Computed values

A surface Si atom (bonded to 4 Si, and to Al of the adsorbate; 1.7 Å below the adsorbate-free surface's top heavy atom) beside intact adsorbed AlHMe2 on Si(100)-p(2×2) (clean, buckled dimers) (areal coverage of 0.85 per square nanometer) was studied in HSE06 ΔSCF on r2SCAN+rVV10 geometries (remark: its lab check passed, but had no case like this; at best metastable, as a reacted form is lower), where its Si 2p3/2 binding energy (referenced to the vacuum level of the adsorbate-free surface, calibrated to one measured line) equals 104.70 eV and its EB(Si 2p3/2) − EB(substrate Si 2p3/2) equals 0.40 eV. A Si atom (in C4H12NO3Si; bonded to N and 2 C, and to O of the surface) of the adsorbed product of the step O-SiMe2(NMe2)* + O3 → O-SiMe2(NMeCH2-OOOH)* (earlier: SiMe2(NMe2)2 binds at O-H and loses NMe2 as HNMe2) on (101) face of alpha-cristobalite SiO2 carrying 4.9 hydroxyls per square nanometre as single silanols (areal coverage of 0.61 per square nanometer) was studied in r2SCAN ΔSCF on r2SCAN+rVV10 geometries (remark: its lab check passed, but had no case like this; the product may have lower forms), where its Si 2p3/2 binding energy (referenced to the vacuum level of the adsorbate-free surface, calibrated to one measured line) equals 107.14 eV, its EB(Si 2p3/2) − EB(substrate Si 2p3/2) equals -1.51 eV, its initial-state contribution to the substrate-referenced silicon 2p3/2 binding-energy shift equals -1.19 eV and its Si 2p3/2 final-state shift vs. the substrate line equals -0.32 eV.